Computed values

At the r2SCAN+U level, a (101)-oriented surface of La₂MoO₅ in I4/m, no. 87 (outermost layer O, subsurface LaO) shows a theoretical gap at face of 1.40 eV.
According to r2SCAN+rVV10, a (100)-oriented surface of digallium tetrabromide in Pnna, no. 52 (outermost layer Ga, subsurface a half layer of Br and 2 Br) has a theoretical gap at face of 3.12 eV.
According to r2SCAN meta-GGA, a (010)-oriented surface of CaGaO(BO₃) in Ccc2, no. 37 (outermost layer O, subsurface Ca) has a theoretical gap at face of 4.57 eV.
At the r2SCAN meta-GGA level, a (010)-oriented surface of La₃AlO₆ in Cmc2₁, no. 36 (outermost layer 2 O, subsurface O) shows a theoretical gap at face of 3.77 eV.
At the r2SCAN meta-GGA level, the (010) surface of BaRe2O8·H2O in P-1 (ending in half a plane of O2H4 over O) shows a theoretical gap at face of 4.07 eV.
At the r2SCAN+rVV10 level, a (010)-oriented surface of BaFe₂Se₃ in Pmc2₁, no. 26 (outermost layer Se, subsurface Se and 2 Fe) shows a theoretical gap at face of 0.57 eV.
According to r2SCAN+rVV10, a (001)-oriented surface of C₂H₂AgClN₂S₂ in P2₁2₁2₁, no. 19 (outermost layer S, subsurface Ag) has a theoretical gap at face of 2.63 eV.
According to r2SCAN meta-GGA, a (100)-oriented surface of LaInF₆ in Fm-3m, no. 225 (outermost layer F, subsurface LaInF₄) has a theoretical gap at face of 5.24 eV.
According to r2SCAN meta-GGA, a (001)-oriented surface of YGaO₃ in C2/c, no. 15 (outermost layer O, subsurface O and O) has a theoretical gap at face of 3.58 eV.
At the r2SCAN meta-GGA level, a (11-1)-oriented surface of lanthanum orthotantalate in C2/c, no. 15 (outermost layer O, subsurface La) shows a theoretical gap at face of 4.64 eV.
According to r2SCAN meta-GGA, a (01-15)-oriented surface of delafossite copper tantalum nitride (outermost layer a half layer of Cu, subsurface TaN₂) has a theoretical gap at face of 0.75 eV.
At the r2SCAN meta-GGA level, a (110)-oriented surface of YAgSe₂ in P-42₁m, no. 113 (outermost layer a half layer of Ag, subsurface Se) shows a theoretical gap at face of 1.36 eV.
According to r2SCAN meta-GGA, a (110)-oriented surface of ordered Ta₀.₅Nb₀.₅O₂ in C2/m, no. 12 (outermost layer O, subsurface O and Ta) has a theoretical gap at face of 0.28 eV.
At the r2SCAN+rVV10 level, a (100)-oriented surface of C₃H₄KN₇O in P2₁, no. 4 (outermost layer 2 H, subsurface CN (out of CH₂N), a half layer of N₄O₂, C, 2 H (out of CH₂N) and C) shows a theoretical gap at face of 4.34 eV.
According to r2SCAN+rVV10, the (010) surface of SnGe3Te4 in Pmn21 (ending in Ge over SnTe4) has a theoretical gap at face of 0.56 eV.
According to r2SCAN meta-GGA, the (0001) surface of ZnB9N in R-3m (ending in Zn over 3 B) has a theoretical gap at face of 0.00 eV.
According to r2SCAN+U, a (210)-oriented surface of MnFeO(BO₃) in Pnma, no. 62 (outermost layer 3 O, subsurface O) has a theoretical gap at face of 0.77 eV.
According to r2SCAN+U, a (100)-oriented surface of NiSn(SO₄)₂ in C2/m, no. 12 (outermost layer a half layer of O, subsurface O) has a theoretical gap at face of 3.29 eV.
According to r2SCAN meta-GGA, a (110)-oriented surface of magnesium metaniobate in P4₂/mnm, no. 136 (outermost layer 2 O, subsurface O) has a theoretical gap at face of 2.62 eV.
At the r2SCAN+rVV10 level, a (111)-oriented surface of C₂₂H₂₄CuN₄O₄ in P-1, no. 2 (outermost layer H, subsurface a half layer of H, a half layer of H and NH) shows a theoretical gap at face of 1.86 eV.
At the r2SCAN+rVV10 level, a (10-14)-oriented surface of KGdS₂ in R-3m, no. 166 (outermost layer S, subsurface KGd) shows a theoretical gap at face of 2.49 eV.
According to r2SCAN meta-GGA, a (10-1)-oriented surface of spurrite Ca₅Si₂O₈(CO₃) (outermost layer 2 Ca, subsurface CaO₂) has a theoretical gap at face of 3.68 eV.
At the r2SCAN+U level, a (011)-oriented surface of trinickel diborate in Pnnm, no. 58 (outermost layer O, subsurface NiO) shows a theoretical gap at face of 3.11 eV.
According to r2SCAN meta-GGA, a (11-1)-oriented surface of Ag₃F₈ in P2₁/c, no. 14 (outermost layer a half layer of F, subsurface F, Ag, a half layer of F and F) has a theoretical gap at face of 0.67 eV.
At the r2SCAN meta-GGA level, a (110)-oriented surface of thortveitite-type zinc pyrovanadate (outermost layer O, subsurface O and Zn) shows a theoretical gap at face of 2.40 eV.
At the r2SCAN meta-GGA level, a (110)-oriented surface of magnesium dinitrate in Pa-3, no. 205 (outermost layer a half layer of O, subsurface a half layer of O and NO) shows a theoretical gap at face of 3.08 eV.
At the r2SCAN meta-GGA level, a (110)-oriented surface of disodium disilicate in P2₁/c, no. 14 (outermost layer O, subsurface Na₂O₃) shows a theoretical gap at face of 3.88 eV.
At the r2SCAN meta-GGA level, a (100)-oriented surface of rock-salt terbium(III) nitride (outermost layer TbN, subsurface TbN) (remark: 4f levels left out) shows a theoretical gap at face of 0.31 eV.
According to r2SCAN meta-GGA, a (100)-oriented surface of LiTbO₂ in Pnma, no. 62 (outermost layer O, subsurface Li) (remark: 4f levels left out) has a theoretical gap at face of 3.88 eV.
According to r2SCAN+rVV10, a (0001)-oriented surface of tricalcium diarsenide in P-3m1, no. 164 (outermost layer Ca, subsurface As) has a theoretical gap at face of 1.47 eV.
According to r2SCAN meta-GGA, a (110)-oriented surface of CuB₂S₄O₁₆ in P-1, no. 2 (outermost layer O, subsurface O, SO (out of SO₂), O (out of SO₂), O, B, S and 2 O) has a theoretical gap at face of 1.02 eV.
According to r2SCAN meta-GGA, a (111)-oriented surface of Mg₃PdO₂(BO₃)₂ in C2/m, no. 12 (outermost layer O, subsurface a half layer of Mg₂B₂, 2 O, O and MgPd) has a theoretical gap at face of 0.81 eV.